DFT results

Q: What does r2SCAN+rVV10 give for Sn3Se3S2Te (P1)?
A: The density is 5.466 g/cc, the mean nearest-neighbour distance is 2.654 Å, the unit cell dimension a is 6.613 Å, the cell length b is 6.614 Å, the cell length c is 7.335 Å and the mean bond length between the Sn site and its 6 nearest neighbours is 2.707 Å.

Task: estimate the r²SCAN result for CaCdZnO3 (P21/m).
Answer: density 6.109 g/cc, mean nearest-neighbour distance 2.232 Å, unit cell dimension a 5.558 Å, cell length b 3.274 Å, cell length c 7.942 Å and β (conventional cell) 90.05 deg